When Ge on Zr's site next to Ge on Zr's site in monoclinic ZrO2 (P21/c) (charge +1, spin 1/2, about Ci symmetry, nucleus: Zr with 7 O at 2.01 to 2.31 Å, 2.26 Å from the atom with the most spin, mean of 2 alike) is calculated with HSE06 (remark: the isotropic part is numerically unsure by about 3 MHz; the isotropic part lacks core polarization), the ⁹¹Zr principal hyperfine coupling constant of smallest magnitude is 0.66 MHz, the ⁹¹Zr principal hyperfine coupling constant of intermediate magnitude is 3.32 MHz and the ⁹¹Zr principal hyperfine coupling constant of largest magnitude is 3.58 MHz. We ran HSE06 on Al on Hf's site next to C on O's site in HfZrO4 (Pc) (polar orthorhombic phase, Hf and Zr in alternate (001) planes, charge 0, spin 1/2, on the O site with 2 Hf and 1 Zr at a mean 2.11 Å, about C1 symmetry, nucleus: Zr with 7 O at 2.03 to 2.78 Å and 1 C at 2.31 Å, 2.31 Å from the atom with the most spin) (remark: the isotropic part is numerically unsure by about 3 MHz; the isotropic part lacks core polarization) and found that its ⁹¹Zr principal hyperfine coupling constant of smallest magnitude is 12.3 MHz, its ⁹¹Zr principal hyperfine coupling constant of intermediate magnitude is 13.9 MHz and its ⁹¹Zr principal hyperfine coupling constant of largest magnitude is 15.0 MHz.